Computed values

crystal, space group, case, functional, remark, ΔEf [eV]
LaZr2CrN4, P21/m, "neutral La-on-Zr antisite, 32-atom cell, from the pure elements", PBEsol, -, 2.49
ruthenium monosulfide, -, "neutral ruthenium-site vacancy (V_Ru) in a sheet, supercell of 36 atoms, under ruthenium-rich conditions", r²SCAN+SOC, -, 0.79
cubic Mo3Ni, Pm-3n, "neutral nickel-site vacancy (V_Ni), supercell of 32 atoms, under molybdenum-rich conditions", OFR2, doubtful: it includes the strain energy of another functional's geometry, 2.94
Mo3VS6Se2, Pm, "neutral Se-on-S antisite (site 2 of 6), 24-atom cell, from the pure elements", OFR2, doubtful: it includes the strain energy of another functional's geometry, 0.46
triclinic SrAu11Cu, P-1, "neutral gold-site vacancy (V_Au) (next to 8 Au and 2 Cu), 26 atoms per supercell, pure elements as reference", PET-OMAD-S (machine-learned potential), -, 0.84
tetragonal TaIr2Cu, P4/mmm, "neutral copper-site vacancy (V_Cu), 32 atoms per supercell, pure elements as reference", r2SCAN, -, 1.66
trigonal Zr8Ga4CN3, P-3m1, "neutral nitrogen-site vacancy (V_N) (site 2 of 2), 48 atoms per supercell, pure elements as reference", LDA, doubtful: it includes the strain energy of another functional's geometry, 5.44
monoclinic Mo3Cu4Al4, Cm, "neutral aluminum-on-molybdenum antisite defect (Al_Mo) (site 3 of 3), 33 atoms per supercell, pure elements as reference", PBEsol, -, -0.34
triclinic InAl5As6, P1, "neutral oxygen interstitial defect (O_i), 36 atoms per supercell, pure elements as reference", AM05, doubtful: it includes the strain energy of another functional's geometry, -1.26
monoclinic Ti8AlC4, C2/m, "neutral aluminum-on-carbon antisite defect (Al_C), 26 atoms per supercell, pure elements as reference", PET-OMAD-S (machine-learned potential), -, 5.29
orthorhombic B3P2As, Pmm2, "neutral arsenic-on-boron antisite defect (As_B) (site 3 of 4), 24 atoms per supercell, pure elements as reference", MS2, doubtful: it includes the strain energy of another functional's geometry, 4.35
Pt4Cu3Sn, I4/mmm, "neutral Cu vacancy (next to 4 Cu and 8 Pt), 32-atom cell, from the pure elements", HSE06, doubtful: it includes the strain energy of another functional's geometry, 1.57
tetragonal Ca5Pd4Au, P4/mmm, "neutral calcium-on-palladium antisite defect (Ca_Pd) (next to 8 Ca and 6 Pd), 40 atoms per supercell, pure elements as reference", PET-OMAD-S (machine-learned potential), -, 1.87
monoclinic ZnSnGe2O7, C2, "neutral oxygen-site vacancy (V_O) (site 1 of 4), 33 atoms per supercell, pure elements as reference", MACE-MPA-0 (machine-learned potential), -, 3.40
hexagonal EuCuSb, P63/mmc, "neutral interstitial antimony (Sb_i), 24 atoms per supercell, pure elements as reference", r2SCAN, -, 2.28
CaYPd6, P-6m2, "neutral H interstitial, 24-atom cell, from the pure elements", r2SCAN, -, -0.62
LaAlTa2O8, Cm, "neutral Al interstitial, 24-atom cell, from the pure elements", HSE06, doubtful: it includes the strain energy of another functional's geometry, 1.81
tetragonal YFePdSi2, I-4m2, "neutral palladium-site vacancy (V_Pd), 25 atoms per supercell, pure elements as reference", r2SCAN, -, 2.12
ZrTi3C2S2, P3m1, "neutral C vacancy (next to 6 Ti), 32-atom cell, from the pure elements", PBEsol, -, 2.82
orthorhombic Al5Ge, Cmmm, "neutral germanium-on-aluminum antisite defect (Ge_Al) (site 3 of 3), supercell of 36 atoms, under aluminum-rich conditions", HSE06, doubtful: it includes the strain energy of another functional's geometry, -0.07
monoclinic AgInSe2O8, C2/m, "neutral oxygen-site vacancy (V_O) (site 1 of 3), 36 atoms per supercell, pure elements as reference", rev-vdW-DF2, doubtful: it includes the strain energy of another functional's geometry, 0.81
hexagonal Ti2RhPtGa2, P-6m2, "neutral gallium-on-titanium antisite defect (Ga_Ti), 36 atoms per supercell, pure elements as reference", OFR2, doubtful: it includes the strain energy of another functional's geometry, 1.51
monoclinic AgCu8In3, Cm, "neutral indium-site vacancy (V_In) (next to 3 Ag, 12 Cu and 1 In), 36 atoms per supercell, pure elements as reference", LDA, doubtful: it includes the strain energy of another functional's geometry, 1.99
monoclinic KGdPdO3, C2/m, "neutral oxygen-site vacancy (V_O) (next to 1 Pd), 36 atoms per supercell, pure elements as reference", PBEsol, -, 3.18